## NbTiN$_{2}$ (space group Pmm2, no. 25)
r²SCAN results
computed E$_{g}$: 0.00 eV

## Au$_{3}$Rh$_{2}$IrFe$_{6}$ (space group C2/m, no. 12)
r²SCAN results
formation energy: -0.03 eV atom⁻¹

## K2ZnGeCl6 (space group #146), +3% biaxial strain in the (10-10) plane
PBEsol results
lowest zone-center optical phonon frequency (negative if imaginary): 30.35 cm⁻¹

## Ag$_{2}$KSbCl$_{6}$ (space group R$\bar{3}$, no. 148)
r²SCAN results
volume: 30.4 Å^3/atom

## ordered Ge$_{0.25}$Si$_{0.75}$ (space group Cmcm, no. 63), -2.25% biaxial strain parallel to (001)
GFN1-xTB (tight binding) results
strain-induced change in total energy: 11.62 meV per atom
half-trace of the in-plane stress tensor (compression negative): -3.687 GPa

## Ir$_{3}$Cr (space group Pm$\bar{3}$m, no. 221), +0.75% biaxial strain parallel to (110)
PBEsol results
computed E$_{g}$: 0.00 eV

## NbZr$_{3}$O$_{8}$ (space group P$\bar{4}$3m, no. 215)
MACE-MPA-0 (machine-learned potential) results
G$_{H}$: 48.32 GPa
Young's modulus (Voigt–Reuss–Hill average): 134.6 GPa
C$_{11}$: 365.4 GPa
C$_{12}$: 131.3 GPa
C$_{44}$: 24.12 GPa
isotropic Poisson ratio (VRH): 0.393

## MgCd$_{6}$Te$_{7}$ (space group R3m, no. 160)
PBEsol results
lowest zone-center optical phonon frequency (negative if imaginary): 16.04 cm⁻¹
Tr(κ$_{L}$)/3 at room temperature: 4.070 W/(m·K)
in-plane (⊥ c) lattice thermal conductivity at room temperature: 4.244 W/(m·K)
κ$_{L}$,c(300 K): 3.722 W/(m·K)
mean phonon thermal conductivity κ$_{ph}$ at room temperature, excluding phonon-isotope scattering: 4.128 W/(m·K)

## lead(II,IV) oxide (space group Pbam, no. 55), uniaxial strain ∥ [010]: +4.5%
r2SCANh results
computed E$_{g}$: 1.85 eV
observed: unstrained Pb3O4 (red lead, P42/mbc): band gap 2.14 eV

## Pb2SnNbO6 (space group R3m)
PBEsol results
volume: 14.2 Å^3/atom

## BiSn$_{2}$Ca (space group P4/mmm, no. 123)
PBEsol+D3(BJ) results
mean density of states in a window of roughly ±0.2 eV centred on E$_{F}$: 0.544 states/eV per atom

## Al$_{2}$B$_{6}$N$_{5}$P$_{3}$ (space group P3m1, no. 156)
HSE06 results
formation energy: -0.53 eV atom⁻¹

## BaAgBiTe3 (space group P21/m)
PBEsol results
remark: doubtful
average high-frequency dielectric constant: 12.63
Tr(κ$_{L}$)/3 at room temperature: 0.868 W/(m·K)
mean phonon thermal conductivity κ$_{ph}$ at room temperature, excluding phonon-isotope scattering: 0.870 W/(m·K)
n$_{∞}$ (orientational average): 3.553

## ordered Mg$_{0.25}$Zn$_{0.75}$Te (space group R3m, no. 160)
MACE-MPA-0+D3(BJ) (machine-learned potential) results
formation energy: -0.48 eV atom⁻¹

## GaIn$_{3}$NSb$_{3}$ (space group R3m, no. 160)
PBEsol results
bulk modulus B$_{0}$: 50 GPa

## K$_{2}$FrF$_{3}$ (space group P$\bar{3}$m1, no. 164)
r²SCAN results
static ε$_{r}$: 7.2